DFT results

Calculations on the (100) face of CdSn4Te5 (space group I4/mmm) (8.8 Å film) with DFT (PBEsol) yield a specific surface energy of 0.29 J/m². With DFT (PBEsol), we obtain for the (010) face of Ag2SiTe3 (space group P2_1/c) (10.9 Å film) a specific surface energy of 0.25 J/m². With PET-OMAD-S (machine-learned potential), we obtain for the (11-20) face of LiAgC2 (space group P-6m2) (7.5 Å film) a specific surface energy of 0.18 J/m². With HSE06 hybrid DFT, we obtain for the (10-10) face of Ti2TaZn6 (space group P6/mmm) (12.6 Å film) (remark: doubtful: it includes the strain energy of another functional's geometry) a specific surface energy of 1.68 J/m². With HSE06 hybrid DFT, we obtain for the (100) face of MgLa2Y (space group I-4m2) (4.9 Å film) (remark: doubtful: it includes the strain energy of another functional's geometry) a specific surface energy of 0.69 J/m². With optB88-vdW, we obtain for the (11-20) face of YPt2Al (space group R-3m) (8.7 Å film) (remark: doubtful: it includes the strain energy of another functional's geometry) a specific surface energy of 1.60 J/m². Calculations on the (100) face of barium metaniobate (space group Pbam) (6.1 Å film) with HSE06 hybrid DFT yield a specific surface energy of 0.74 J/m². With BEEF-vdW, we obtain for the (100) face of CrIr (space group Cmmm) (11.4 Å film) (remark: doubtful: it includes the strain energy of another functional's geometry) a specific surface energy of 2.90 J/m². Calculations on the (100) face of HfWO4 (space group Cmmm) (6.8 Å film) with DFT (PBEsol) yield a specific surface energy of 0.83 J/m². Calculations on the (110) surface of Ca3Mg2Ag (space group P4/mmm) (5.2 Å film) with DFT (PBEsol) yield a specific surface energy of 0.60 J/m². Calculations on the (001) face of Pt3AgCu8 (space group C2/m) (12.8 Å film) with DFT (PBEsol) (remark: doubtful: the cells may differ in a second way, such as a distortion that only some of them made, so their differences needn't come from the stated change) yield a specific surface energy of 1.76 J/m². Calculations on the (010) face of V5Ir (space group Cmmm) (18.7 Å film) with r²SCAN+SOC yield a specific surface energy of 3.30 J/m². Calculations on the (10-10) face of Ti3Mo3Al2 (space group R32) (4.1 Å film) with EAM (force field) yield a specific surface energy of 1.44 J/m². Calculations on the (110) face of Sc3GaO (space group Cmcm) (6.4 Å film) with r2SCAN meta-GGA yield a specific surface energy of 1.49 J/m². With optPBE-vdW, we obtain for the (11-20) face of ruthenium monoboride (space group P-6m2) (8.5 Å film) a specific surface energy of 3.07 J/m². Calculations on the (10-11) face of Ti2V2W3 (space group R-3m) (11.2 Å film) with HSE06 hybrid DFT (remark: doubtful: it includes the strain energy of another functional's geometry) yield a specific surface energy of 2.06 J/m².